| compound | symmetry | method | result |
|---|---|---|---|
| monoclinic RbSrRu2O8 | C2/m | r2SCAN meta-GGA | shortest Ru–O distance 1.72 Å; shortest Sr–O distance 2.50 Å; shortest Rb–O distance 2.92 Å |
| CsKSnI4 | I4mm | r2SCAN+rVV10 | shortest Sn–I distance 3.05 Å; shortest K–I distance 3.50 Å; shortest Cs–I distance 3.66 Å |
| full-Heusler Ba2HgSn | - | r2SCAN meta-GGA | shortest Ba–Hg distance 3.66 Å; shortest Ba–Sn distance 3.66 Å |
| Co3GeN | Cmcm | r2SCAN meta-GGA | shortest Co–N distance 1.86 Å; shortest Co–Ge distance 2.36 Å |
| hexagonal Nd3CoAlS7 | P63 | r2SCAN meta-GGA | shortest Al–S distance 2.22 Å; shortest Co–S distance 2.45 Å; shortest Nd–S distance 2.85 Å |
| hexagonal Sr5Si7 | P-62m | r2SCAN meta-GGA | Si–Si nearest-neighbor distance 2.43 Å; shortest Sr–Si distance 3.11 Å |
| hexagonal Ti10Ga3As3 | P-62m | r2SCAN meta-GGA | shortest Ti–As distance 2.58 Å; shortest Ti–Ga distance 2.58 Å; Ti–Ti nearest-neighbor distance 2.59 Å |
| tetragonal BaGa2Po4 | I422 | r2SCAN+rVV10 | shortest Ga–Po distance 2.74 Å; shortest Ba–Po distance 3.64 Å |